Calculated properties

PBE+U gives Pb16Al12Gd (space group I-43m) a ΔE_f of 0.12 eV atom⁻¹.

LDA predicts that ZrSSe (space group P3m1) has a ΔE_f of -1.54 eV atom⁻¹.

PET-OMat-S (machine-learned potential) gives RuPdSi (space group Amm2) a ΔE_f of -0.42 eV atom⁻¹.

GGA-PBEsol predicts that Mg5ZnO6 (space group P2/m) (remark: doubtful: it includes the strain energy of another functional's geometry) has a ΔE_f of -2.53 eV atom⁻¹.

PBE+U gives Eu2CoC4 (space group Ibam) a ΔE_f of 0.04 eV atom⁻¹.

GGA-PBE gives Ni2PtCo (space group P2/m) a ΔE_f of -0.03 eV atom⁻¹.

PBE+U gives CoRuBa4O8 (space group Cmmm) a ΔE_f of -2.46 eV atom⁻¹.

GGA-PBEsol gives SbGaP2 (space group P3m1) a ΔE_f of 0.02 eV atom⁻¹.

GGA-PBE predicts that MnTiBa2O6 (space group P4/mmm) (remark: not the ground state) has a ΔE_f of -2.61 eV atom⁻¹.

PET-OMAD-S (machine-learned potential) predicts that Sc2YN3 (space group P-3m1) has a ΔE_f of -1.98 eV atom⁻¹.

GGA-PBE gives Ni2PI (space group R-3m) a ΔE_f of -0.10 eV atom⁻¹.

PET-OMat-S (machine-learned potential) gives DyLiS2 (space group R-3m) a ΔE_f of -1.86 eV atom⁻¹.